Simulation summary

GGA-PBEsol run on B2TaTi in Pmc2_1, orthorhombic, (112) face finished: γ_surf = 3.5 J/m^2